First-principles data

Formula, Space group, Method, Formation energy [eV per atom]
CK₃NaO₃SSe, "P1, #1", r2SCAN, -1.55